Relaxed structures from a DFT study of these cases:
- bis(ethylcyclopentadienyl)ruthenium adsorbed on a full inhibitor layer of (3-aminopropyl)triethoxysilane (bound by APTES → SiC9H22NO3* + ½ H2; 1.3 per nm²) on bare Ru(0001)
- the reaction Ru(EtCp)2 → C14H17Ru* + H* (by C-H scission; Ru(EtCp)2 = bis(ethylcyclopentadienyl)ruthenium) at a full inhibitor layer of (3-aminopropyl)triethoxysilane (bound by APTES → SiC9H22NO3* + ½ H2; 1.3 per nm²) on bare Ru(0001)
- the reaction [C9H21NO3Si]H* + Ru(EtCp)2 → [C9H21NO3Si]Ru(EtCp)* + EtCpH (Ru(EtCp)2 = bis(ethylcyclopentadienyl)ruthenium) at a full inhibitor layer of (3-aminopropyl)triethoxysilane (bound by APTES → SiC9H22NO3* + ½ H2; 1.3 per nm²) on bare Ru(0001)
- bis(ethylcyclopentadienyl)ruthenium adsorbed on a full inhibitor layer of (3-aminopropyl)triethoxysilane (bound by APTES → SiC9H22NO3* + ½ H2; 1.3 per nm²), less one molecule per cell, on bare Ru(0001)
- the reaction Ru(EtCp)2 → C14H17Ru* + H* (by C-H scission; Ru(EtCp)2 = bis(ethylcyclopentadienyl)ruthenium) at a full inhibitor layer of (3-aminopropyl)triethoxysilane (bound by APTES → SiC9H22NO3* + ½ H2; 1.3 per nm²), less one molecule per cell, on bare Ru(0001)

They can include metastable forms and reference structures, such as a clean host or a free molecule. Learned potentials proposed many of the starting structures, and made any amorphous part.

A slab (C32H62N2O6Ru101Si2), relaxed in r2SCAN+rVV10 with the first 50 atoms held:
205
Lattice="13.485 0 0 -6.7425 11.6784 0 0 0 30" pbc="T T F"
Ru 0 1.557 6
Ru 2.697 1.557 6
Ru 5.394 1.557 6
Ru 8.091 1.557 6
Ru 10.788 1.557 6
Ru -1.349 3.893 6
Ru 1.348 3.893 6
Ru 4.045 3.893 6
Ru 6.742 3.893 6
Ru 9.439 3.893 6
Ru -2.697 6.229 6
Ru 0 6.229 6
Ru 2.697 6.229 6
Ru 5.394 6.229 6
Ru 8.091 6.229 6
Ru -4.046 8.564 6
Ru -1.349 8.564 6
Ru 1.348 8.564 6
Ru 4.045 8.564 6
Ru 6.742 8.564 6
Ru -5.394 10.9 6
Ru -2.697 10.9 6
Ru 0 10.9 6
Ru 2.697 10.9 6
Ru 5.394 10.9 6
Ru 1.348 0.779 8.126
Ru 4.045 0.779 8.126
Ru 6.742 0.779 8.126
Ru 9.439 0.779 8.126
Ru 12.136 0.779 8.126
Ru 0 3.114 8.126
Ru 2.697 3.114 8.126
Ru 5.394 3.114 8.126
Ru 8.091 3.114 8.126
Ru 10.788 3.114 8.126
Ru -1.349 5.45 8.126
Ru 1.348 5.45 8.126
Ru 4.045 5.45 8.126
Ru 6.742 5.45 8.126
Ru 9.439 5.45 8.126
Ru -2.697 7.786 8.126
Ru 0 7.786 8.126
Ru 2.697 7.786 8.126
Ru 5.394 7.786 8.126
Ru 8.091 7.786 8.126
Ru -4.046 10.121 8.126
Ru -1.349 10.121 8.126
Ru 1.348 10.121 8.126
Ru 4.045 10.121 8.126
Ru 6.742 10.121 8.126
Ru -0.004 1.549 10.245
Ru 2.698 1.558 10.236
Ru 8.087 1.564 10.25
Ru 9.43 3.889 10.25
Ru 0.001 6.23 10.239
Ru -4.049 8.561 10.248
Ru 6.74 8.564 10.241
Ru -5.395 10.896 10.249
Ru -2.698 10.902 10.227
Ru 0.002 10.898 10.248
Ru 5.392 10.901 10.248
Ru 5.398 1.558 10.263
Ru 10.79 1.56 10.26
Ru -1.332 3.9 10.266
Ru 1.349 3.894 10.266
Ru 4.044 3.894 10.253
Ru 6.742 3.892 10.267
Ru -2.686 6.228 10.262
Ru 2.699 6.223 10.263
Ru 5.39 6.224 10.26
Ru 8.086 6.229 10.254
Ru -1.347 8.558 10.252
Ru 1.347 8.564 10.253
Ru 4.046 8.564 10.254
Ru 2.7 10.902 10.255
Ru 1.368 0.739 12.284
Ru 6.757 0.727 12.333
Ru 12.132 0.737 12.291
Ru 4.008 0.751 12.285
Ru 9.458 0.755 12.301
Ru 0.041 3.053 12.334
Ru 2.716 3.1 12.275
Ru 5.36 3.111 12.333
Ru 10.817 3.122 12.287
Ru 1.354 5.473 12.346
Ru 4.026 5.471 12.287
Ru 9.425 5.473 12.269
Ru 0.007 7.815 12.29
Ru 2.71 7.802 12.297
Ru 5.378 7.801 12.296
Ru 8.062 7.819 12.281
Ru -4.057 10.142 12.291
Ru -1.348 10.111 12.271
Ru 1.361 10.076 12.295
Ru 4.045 10.11 12.312
Ru 6.744 10.119 12.303
Ru 8.12 3.106 12.352
Ru -1.375 5.426 12.354
Ru 6.743 5.488 12.353
Ru -2.704 7.805 12.351
H 9.529 1.201 14.349
H 11.244 3.774 14.388
C -1.816 4.817 14.398
N 6.657 0.543 14.508
C 8.323 3.018 14.521
N -2.825 8.068 14.528
O 0.308 2.968 14.573
O 5.392 3.144 14.62
H -2.384 8.979 14.646
H -0.549 11.32 14.614
H 11.859 1.11 14.707
H 5.966 1.257 14.715
H 3.376 3.496 14.696
H 9.103 3.764 14.707
O 6.83 5.42 14.69
O 1.043 5.528 14.667
H 9.733 5.788 14.71
H -3.812 8.213 14.732
H 0.899 1.033 14.782
H 5.389 6.879 14.83
H 3.006 6.003 14.926
H 7.577 7.99 14.933
H 3.748 1.059 14.962
C 8.813 1.68 15.071
Si 6.824 3.82 15.139
Si -0.161 4.467 15.103
C -2.771 5.689 15.215
H 1.627 8.058 15.219
C 0.319 1.761 15.366
C 4.157 3.125 15.378
H -1.168 7.148 15.36
C 7.78 0.641 15.458
C 2.098 5.989 15.54
C 6.183 6.458 15.463
C -2.257 7.101 15.478
H 1.52 11.338 15.504
C 12.417 1.248 15.644
C 3.874 1.723 15.83
C 7.179 7.52 15.843
H 9.453 1.833 15.954
H 12.469 0.274 16.137
C 1.784 7.371 16.057
H 4.25 3.815 16.22
H -2.997 5.209 16.18
H 11.861 1.94 16.284
H 0.852 1.978 16.295
H 5.723 6.004 16.348
H -5.042 10.816 16.331
H 2.95 1.679 16.405
H 2.226 5.269 16.354
H 8 7.116 16.443
H 6.681 8.307 16.414
H -2.37 10.703 16.379
H 7.375 0.87 16.453
H 4.674 1.348 16.472
H -2.51 7.417 16.497
O -0.031 4.289 16.739
H 0.887 7.368 16.684
H 2.62 7.746 16.655
O 6.608 3.758 16.781
H -0.162 10.002 16.94
C -4.448 10.337 17.097
C -3.023 10.261 17.115
H 8.636 3.85 17.217
H -0.993 5.98 17.468
C 7.664 4.052 17.689
C -0.634 5.001 17.806
H 7.638 5.12 17.939
C -0.162 10.051 18.032
H -1.51 4.437 18.153
C -4.936 9.622 18.233
H 2.12 2.316 18.33
H -1.017 8.096 18.274
C -2.615 9.5 18.258
H -0.362 11.085 18.324
H -0.163 0.302 18.442
H 0.84 9.78 18.367
H 7.513 9.479 18.499
H 4.767 1.952 18.65
H -0.218 2.054 18.587
H 1.209 5.777 18.614
C -1.213 9.12 18.622
H 7.535 2.15 18.688
C 7.503 3.213 18.938
C 0.357 5.176 18.936
C -3.809 9.104 18.945
Ru -3.699 11.271 18.939
C -0.408 1.12 19.121
C 2.588 1.726 19.105
H 12.009 1.079 19.343
C 3.992 1.532 19.273
H 0.731 4.207 19.275
H 6.548 3.425 19.422
H 8.305 3.425 19.648
H -1.125 9.089 19.712
H -0.117 5.678 19.783
H -3.846 8.51 19.847
C 1.901 1.022 20.145
C 4.187 0.708 20.422
C 0.425 1.017 20.393
H 5.138 0.389 20.82
H 0.165 0.104 20.936
C 2.9 0.394 20.957
H 0.176 1.852 21.062
H -4.037 11.471 21.833

A slab (C32H62N2O6Ru101Si2), relaxed in r2SCAN+rVV10 with the first 50 atoms held:
205
Lattice="13.485 0 0 -6.7425 11.6784 0 0 0 30" pbc="T T F"
Ru 0 1.557 6
Ru 2.697 1.557 6
Ru 5.394 1.557 6
Ru 8.091 1.557 6
Ru 10.788 1.557 6
Ru -1.349 3.893 6
Ru 1.348 3.893 6
Ru 4.045 3.893 6
Ru 6.742 3.893 6
Ru 9.439 3.893 6
Ru -2.697 6.229 6
Ru 0 6.229 6
Ru 2.697 6.229 6
Ru 5.394 6.229 6
Ru 8.091 6.229 6
Ru -4.046 8.564 6
Ru -1.349 8.564 6
Ru 1.348 8.564 6
Ru 4.045 8.564 6
Ru 6.742 8.564 6
Ru -5.394 10.9 6
Ru -2.697 10.9 6
Ru 0 10.9 6
Ru 2.697 10.9 6
Ru 5.394 10.9 6
Ru 1.348 0.779 8.126
Ru 4.045 0.779 8.126
Ru 6.742 0.779 8.126
Ru 9.439 0.779 8.126
Ru 12.136 0.779 8.126
Ru 0 3.114 8.126
Ru 2.697 3.114 8.126
Ru 5.394 3.114 8.126
Ru 8.091 3.114 8.126
Ru 10.788 3.114 8.126
Ru -1.349 5.45 8.126
Ru 1.348 5.45 8.126
Ru 4.045 5.45 8.126
Ru 6.742 5.45 8.126
Ru 9.439 5.45 8.126
Ru -2.697 7.786 8.126
Ru 0 7.786 8.126
Ru 2.697 7.786 8.126
Ru 5.394 7.786 8.126
Ru 8.091 7.786 8.126
Ru -4.046 10.121 8.126
Ru -1.349 10.121 8.126
Ru 1.348 10.121 8.126
Ru 4.045 10.121 8.126
Ru 6.742 10.121 8.126
Ru -0.005 1.55 10.243
Ru 2.7 1.558 10.236
Ru 8.085 1.562 10.25
Ru 9.429 3.889 10.249
Ru 0.001 6.23 10.238
Ru -4.051 8.56 10.247
Ru 6.739 8.564 10.24
Ru -2.698 10.903 10.226
Ru 0.001 10.898 10.247
Ru 5.392 10.9 10.248
Ru 5.397 1.56 10.266
Ru 10.791 1.56 10.259
Ru -1.334 3.901 10.263
Ru 1.35 3.896 10.264
Ru 4.045 3.894 10.258
Ru 6.741 3.891 10.266
Ru -2.688 6.229 10.262
Ru 2.7 6.222 10.264
Ru 5.389 6.225 10.262
Ru 8.084 6.229 10.253
Ru -1.348 8.557 10.25
Ru 1.347 8.564 10.252
Ru 4.045 8.565 10.255
Ru -5.395 10.897 10.25
Ru 2.701 10.901 10.255
Ru 1.369 0.744 12.284
Ru 6.753 0.724 12.335
Ru 12.134 0.738 12.291
Ru 4.008 0.756 12.288
Ru 9.459 0.754 12.302
Ru 0.04 3.062 12.322
Ru 2.722 3.099 12.279
Ru 5.36 3.108 12.344
Ru 10.816 3.121 12.284
Ru 1.356 5.478 12.345
Ru 4.026 5.47 12.293
Ru 9.423 5.473 12.268
Ru 0.004 7.816 12.289
Ru 2.711 7.804 12.297
Ru 5.38 7.804 12.298
Ru 8.062 7.817 12.281
Ru -4.057 10.143 12.289
Ru -1.347 10.112 12.267
Ru 1.361 10.076 12.293
Ru 4.047 10.109 12.313
Ru 6.743 10.116 12.304
Ru 8.128 3.096 12.351
Ru -1.377 5.431 12.353
Ru 6.742 5.485 12.352
Ru -2.711 7.81 12.351
H 9.541 1.112 14.325
H 11.254 3.823 14.42
C -1.79 4.856 14.408
N 6.647 0.531 14.512
O 0.311 2.998 14.525
C 8.373 2.963 14.516
N -2.831 8.104 14.52
H 1.051 1.112 14.635
O 6.876 5.378 14.625
H -2.453 9.044 14.632
H -0.586 11.325 14.627
H 5.979 1.27 14.718
O 5.446 3.127 14.683
H 9.169 3.696 14.701
O 1.05 5.57 14.678
H 12.031 0.985 14.755
H 3.425 3.395 14.806
H 9.786 5.827 14.813
H -3.818 8.179 14.763
H 3.053 5.857 14.928
H 7.411 7.323 14.866
C 8.84 1.613 15.052
Si 6.899 3.801 15.144
Si -0.136 4.485 15.093
H 4.965 7.198 15.13
H 1.925 8.06 15.1
H -1.089 7.22 15.202
C 0.472 1.788 15.285
C -2.691 5.753 15.259
C -2.159 7.173 15.435
C 7.783 0.599 15.45
H 3.914 1.079 15.506
C 4.251 3.194 15.502
C 2.146 5.967 15.532
C 6.968 6.529 15.483
H -4.483 11.253 15.534
H 1.498 11.284 15.491
C 12.638 1.172 15.654
H 9.498 1.748 15.924
C 5.606 6.943 15.981
C 1.971 7.399 15.973
H 6.95 9.608 16.022
H 12.818 0.211 16.14
C 4.05 1.89 16.23
H 1.08 2.017 16.162
H 4.343 4.033 16.194
H 12.07 1.819 16.33
H -2.844 5.305 16.254
H 7.656 6.3 16.303
C -4.505 10.493 16.302
H 2.202 5.28 16.382
H 7.397 0.839 16.452
H -2.308 7.518 16.465
H 5.143 6.136 16.555
H 1.054 7.527 16.554
H 2.819 7.704 16.591
H 5.681 7.822 16.625
C 7.891 9.604 16.554
O -0.038 4.255 16.726
O 6.752 3.848 16.793
H 4.902 1.668 16.878
H 3.153 1.931 16.851
H 8.751 4.279 17.183
C -3.438 10.149 17.19
H -2.48 10.647 17.245
H -0.761 6.1 17.367
C 8.288 8.715 17.604
C 7.872 3.838 17.673
C -0.322 5.179 17.768
H 4.974 11.243 17.827
H 8.129 2.799 17.917
H 7.682 7.937 18.045
C -3.858 9.043 18.004
H 0.278 1.682 18.085
H 0.623 5.457 18.25
H -2.206 4.279 18.303
Ru -5.173 10.733 18.372
H -2.811 7.303 18.626
H -1.085 9.092 18.585
H 7.287 5.642 18.692
C 0.573 0.948 18.82
C -1.257 4.546 18.776
C 7.531 4.605 18.93
C 5.082 11.25 18.914
C -3.055 8.297 19.027
H 11.055 1.59 19.127
H 9.816 0.334 19.244
H -0.814 3.64 19.192
H 2.659 1.579 19.35
H 4.828 10.242 19.257
C 6.502 11.541 19.29
H 6.668 4.158 19.427
C -1.767 9.001 19.433
C 10.846 0.588 19.506
C 1.832 0.901 19.497
H 8.375 4.595 19.624
H -1.462 5.239 19.596
H -1.975 10.008 19.801
H -3.68 8.116 19.907
H -1.249 8.448 20.218
C -6.213 10.836 20.273
C -4.937 11.468 20.399
H 10.924 0.621 20.595
H 6.94 9.958 20.81
H -4.133 11.155 21.048

A slab (C18H44N2O6Ru100Si2), relaxed in r2SCAN+rVV10 with the first 50 atoms held:
172
Lattice="13.485 0 0 -6.7425 11.6784 0 0 0 27.5" pbc="T T F"
Ru 0 1.557 6
Ru 2.697 1.557 6
Ru 5.394 1.557 6
Ru 8.091 1.557 6
Ru 10.788 1.557 6
Ru -1.349 3.893 6
Ru 1.348 3.893 6
Ru 4.045 3.893 6
Ru 6.742 3.893 6
Ru 9.439 3.893 6
Ru -2.697 6.229 6
Ru 0 6.229 6
Ru 2.697 6.229 6
Ru 5.394 6.229 6
Ru 8.091 6.229 6
Ru -4.046 8.564 6
Ru -1.349 8.564 6
Ru 1.348 8.564 6
Ru 4.045 8.564 6
Ru 6.742 8.564 6
Ru -5.394 10.9 6
Ru -2.697 10.9 6
Ru 0 10.9 6
Ru 2.697 10.9 6
Ru 5.394 10.9 6
Ru 1.348 0.779 8.126
Ru 4.045 0.779 8.126
Ru 6.742 0.779 8.126
Ru 9.439 0.779 8.126
Ru 12.136 0.779 8.126
Ru 0 3.114 8.126
Ru 2.697 3.114 8.126
Ru 5.394 3.114 8.126
Ru 8.091 3.114 8.126
Ru 10.788 3.114 8.126
Ru -1.349 5.45 8.126
Ru 1.348 5.45 8.126
Ru 4.045 5.45 8.126
Ru 6.742 5.45 8.126
Ru 9.439 5.45 8.126
Ru -2.697 7.786 8.126
Ru 0 7.786 8.126
Ru 2.697 7.786 8.126
Ru 5.394 7.786 8.126
Ru 8.091 7.786 8.126
Ru -4.046 10.121 8.126
Ru -1.349 10.121 8.126
Ru 1.348 10.121 8.126
Ru 4.045 10.121 8.126
Ru 6.742 10.121 8.126
Ru -0.005 1.55 10.245
Ru 2.699 1.559 10.237
Ru 8.085 1.563 10.25
Ru 9.429 3.889 10.249
Ru 0.002 6.23 10.238
Ru -4.05 8.561 10.247
Ru 6.739 8.565 10.24
Ru -5.395 10.896 10.25
Ru -2.698 10.904 10.225
Ru 0.002 10.898 10.247
Ru 5.392 10.902 10.248
Ru 5.397 1.56 10.266
Ru 10.791 1.561 10.26
Ru -1.332 3.9 10.266
Ru 1.349 3.894 10.267
Ru 4.044 3.894 10.257
Ru 6.74 3.891 10.266
Ru -2.688 6.228 10.261
Ru 2.7 6.222 10.263
Ru 5.389 6.226 10.261
Ru 8.085 6.228 10.252
Ru -1.347 8.558 10.25
Ru 1.347 8.564 10.251
Ru 4.045 8.565 10.254
Ru 2.7 10.901 10.255
Ru 1.368 0.742 12.287
Ru 6.751 0.727 12.334
Ru 12.134 0.738 12.292
Ru 4.007 0.756 12.288
Ru 9.458 0.756 12.302
Ru 0.04 3.054 12.334
Ru 2.72 3.097 12.28
Ru 5.359 3.112 12.343
Ru 10.816 3.12 12.286
Ru 1.355 5.476 12.346
Ru 4.026 5.471 12.291
Ru 9.423 5.473 12.267
Ru -2.707 7.808 12.347
Ru 0.004 7.817 12.288
Ru 2.71 7.805 12.295
Ru 5.379 7.804 12.296
Ru 8.063 7.818 12.28
Ru -4.057 10.143 12.287
Ru -1.348 10.112 12.267
Ru 1.36 10.076 12.293
Ru 4.045 10.11 12.311
Ru 6.744 10.117 12.303
Ru 8.125 3.1 12.351
Ru -1.377 5.433 12.352
Ru 6.741 5.489 12.351
H 9.529 1.132 14.329
H 11.259 3.823 14.412
C -1.789 4.858 14.404
N 6.631 0.549 14.509
C 8.36 2.979 14.519
N -2.833 8.097 14.523
O 0.305 2.982 14.562
O 6.867 5.403 14.632
H -2.446 9.035 14.624
H -0.606 11.346 14.627
H 5.968 1.292 14.714
O 5.44 3.148 14.678
H 9.16 3.708 14.7
O 1.06 5.559 14.663
H -3.831 8.18 14.716
H 11.98 0.999 14.818
H 1.011 1.082 14.773
H 3.421 3.438 14.789
H 9.775 5.808 14.797
H 7.504 7.321 14.833
H 3.059 5.87 14.922
C 8.824 1.628 15.054
Si 6.89 3.825 15.148
Si -0.135 4.487 15.092
H 5.046 7.305 15.102
H 1.898 8.06 15.074
C -2.706 5.739 15.255
H -1.12 7.223 15.283
C 7.768 0.611 15.445
C 0.421 1.791 15.371
H 3.81 1.126 15.536
C 4.242 3.233 15.489
C 2.147 5.974 15.52
C 7.022 6.564 15.469
C -2.199 7.164 15.463
H 1.483 11.296 15.476
C 12.56 1.217 15.725
H 9.478 1.762 15.93
C 5.69 7.071 15.957
C 1.958 7.407 15.952
C 4.018 1.942 16.235
H 4.342 4.079 16.172
H -2.866 5.276 16.241
H 12.69 0.274 16.262
H 0.987 2.055 16.266
H 7.694 6.316 16.298
H 7.383 0.841 16.449
H 11.991 1.909 16.351
H 2.204 5.293 16.375
H -2.396 7.493 16.492
H 1.044 7.53 16.539
H 5.831 7.99 16.533
H 5.197 6.329 16.59
H 2.808 7.726 16.56
O -0.038 4.294 16.726
H 4.888 1.695 16.849
O 6.733 3.874 16.794
H 3.157 2.046 16.899
H 8.733 4.279 17.203
H -0.791 6.119 17.381
C 7.842 3.854 17.686
C -0.351 5.196 17.774
H 8.081 2.814 17.939
H -2.239 4.278 18.262
H 0.582 5.475 18.278
H 7.269 5.672 18.689
C -1.299 4.537 18.753
C 7.497 4.634 18.935
H -0.858 3.62 19.148
H 6.622 4.2 19.423
H 8.331 4.617 19.638
H -1.516 5.207 19.588

A slab (C18H44N2O6Ru100Si2), relaxed in r2SCAN+rVV10 with the first 50 atoms held:
172
Lattice="13.485 0 0 -6.7425 11.6784 0 0 0 27.5" pbc="T T F"
Ru 0 1.557 6
Ru 2.697 1.557 6
Ru 5.394 1.557 6
Ru 8.091 1.557 6
Ru 10.788 1.557 6
Ru -1.349 3.893 6
Ru 1.348 3.893 6
Ru 4.045 3.893 6
Ru 6.742 3.893 6
Ru 9.439 3.893 6
Ru -2.697 6.229 6
Ru 0 6.229 6
Ru 2.697 6.229 6
Ru 5.394 6.229 6
Ru 8.091 6.229 6
Ru -4.046 8.564 6
Ru -1.349 8.564 6
Ru 1.348 8.564 6
Ru 4.045 8.564 6
Ru 6.742 8.564 6
Ru -5.394 10.9 6
Ru -2.697 10.9 6
Ru 0 10.9 6
Ru 2.697 10.9 6
Ru 5.394 10.9 6
Ru 1.348 0.779 8.126
Ru 4.045 0.779 8.126
Ru 6.742 0.779 8.126
Ru 9.439 0.779 8.126
Ru 12.136 0.779 8.126
Ru 0 3.114 8.126
Ru 2.697 3.114 8.126
Ru 5.394 3.114 8.126
Ru 8.091 3.114 8.126
Ru 10.788 3.114 8.126
Ru -1.349 5.45 8.126
Ru 1.348 5.45 8.126
Ru 4.045 5.45 8.126
Ru 6.742 5.45 8.126
Ru 9.439 5.45 8.126
Ru -2.697 7.786 8.126
Ru 0 7.786 8.126
Ru 2.697 7.786 8.126
Ru 5.394 7.786 8.126
Ru 8.091 7.786 8.126
Ru -4.046 10.121 8.126
Ru -1.349 10.121 8.126
Ru 1.348 10.121 8.126
Ru 4.045 10.121 8.126
Ru 6.742 10.121 8.126
Ru -0.003 1.55 10.245
Ru 2.699 1.558 10.237
Ru 0.004 6.23 10.235
Ru -4.05 8.561 10.247
Ru 6.739 8.564 10.241
Ru -5.395 10.897 10.248
Ru -2.698 10.903 10.224
Ru 0.002 10.899 10.247
Ru 5.391 10.9 10.249
Ru 5.398 1.56 10.265
Ru 8.088 1.564 10.251
Ru 10.79 1.561 10.261
Ru -1.333 3.899 10.262
Ru 1.348 3.893 10.268
Ru 4.044 3.894 10.256
Ru 6.74 3.892 10.269
Ru 9.428 3.889 10.251
Ru -2.688 6.23 10.259
Ru 2.699 6.222 10.263
Ru 5.39 6.224 10.261
Ru 8.084 6.229 10.255
Ru -1.346 8.558 10.25
Ru 1.347 8.564 10.252
Ru 4.045 8.565 10.255
Ru 2.701 10.903 10.255
Ru 1.374 0.742 12.286
Ru 6.756 0.728 12.334
Ru 12.134 0.737 12.294
Ru 4.008 0.755 12.286
Ru 9.459 0.755 12.303
Ru 0.037 3.05 12.334
Ru 2.718 3.095 12.279
Ru 5.354 3.109 12.342
Ru 10.817 3.125 12.289
Ru -1.379 5.431 12.343
Ru 1.353 5.471 12.346
Ru 4.025 5.47 12.29
Ru 9.423 5.477 12.268
Ru -2.702 7.812 12.347
Ru 0.007 7.815 12.287
Ru 2.71 7.801 12.297
Ru 5.379 7.802 12.297
Ru 8.063 7.819 12.282
Ru -4.058 10.143 12.287
Ru -1.346 10.114 12.266
Ru 1.362 10.077 12.293
Ru 4.044 10.11 12.312
Ru 6.744 10.118 12.3
Ru 8.118 3.104 12.353
Ru 6.738 5.487 12.355
H 9.544 1.204 14.362
H 11.18 3.779 14.361
C -1.874 4.82 14.363
N 6.645 0.543 14.507
C 8.32 3.01 14.52
N -2.782 8.104 14.526
O 0.189 2.968 14.563
H -2.311 9.002 14.633
H -0.571 11.327 14.62
H 12.276 0.625 14.717
H 5.964 1.267 14.719
O 5.395 3.112 14.682
H 9.102 3.755 14.703
O 6.815 5.412 14.684
O 1.032 5.508 14.651
H 9.708 5.861 14.672
H -3.765 8.272 14.732
H 1.206 1.222 14.839
H 3.367 3.352 14.776
H 2.987 5.994 14.936
H 5.449 6.934 14.865
H 7.666 7.959 14.931
C 8.811 1.674 15.073
Si -0.214 4.498 15.064
Si 6.831 3.817 15.155
C -2.802 5.721 15.179
H 1.574 8.036 15.241
H -1.141 7.115 15.308
C 7.778 0.624 15.448
C 0.461 1.819 15.386
H 3.825 1.047 15.525
C 4.188 3.167 15.483
C 2.075 5.972 15.543
C 6.234 6.471 15.479
C -2.225 7.108 15.452
H 1.519 11.321 15.468
C 12.703 1.011 15.654
C 7.289 7.483 15.846
H 9.436 1.832 15.967
H 10.435 5.251 16.142
C 1.747 7.345 16.072
H 11.937 1.599 16.162
C 3.994 1.87 16.228
H 4.258 4.015 16.168
H 12.951 0.143 16.271
H 0.918 2.175 16.314
H 2.193 5.248 16.353
H 5.773 6.032 16.369
H 8.115 7.017 16.391
H 7.382 0.833 16.45
H -2.43 7.414 16.486
H 6.852 8.27 16.465
O -0.129 4.541 16.713
H 0.862 7.316 16.713
H 2.589 7.724 16.659
O 6.66 3.794 16.802
H 4.863 1.653 16.855
H 3.12 1.944 16.877
H -1.971 3.634 17.05
H 8.679 4.163 17.133
C -1.075 3.955 17.598
C 7.724 4.149 17.677
H -0.629 3.056 18.038
H 7.548 5.165 18.053
H -1.929 5.823 18.251
H 8.022 2.164 18.459
C -1.448 4.943 18.681
C 7.793 3.166 18.825
H -0.556 5.269 19.218
H 6.838 3.13 19.351
H -2.136 4.484 19.394
H 8.569 3.461 19.535
